Calculated properties

We ran r2SCAN meta-GGA on Gd3AlO (Pm-3m, No. 221) and found that its ΔE_f is -1.43 eV/atom.
We ran r²SCAN+U on Rb2Np3IrO12 (P1, No. 1) and found that its ΔE_f is -2.46 eV/atom.
We ran r2SCAN meta-GGA on TiCu4Zn3 (P4/mmm) and found that its ΔE_f is -0.10 eV/atom.
When Ho5CoSb2 (Pnma, No. 62) is calculated with r²SCAN+rVV10, the ΔE_f is -0.81 eV/atom.
When La2Ni4Ga3Sn (P-4m2, No. 115) is calculated with r2SCAN meta-GGA, the ΔE_f is -0.56 eV/atom.
We ran r2SCAN meta-GGA on LaY3Ag4 (P4/mmm, No. 123) and found that its ΔE_f is -0.30 eV/atom.
When TlAcW2O8 (C2/c) is calculated with r2SCAN meta-GGA, the ΔE_f is -2.58 eV/atom.
When Ti2Co12P7 (P-6, No. 174) is calculated with r2SCAN meta-GGA, the ΔE_f is -0.65 eV/atom.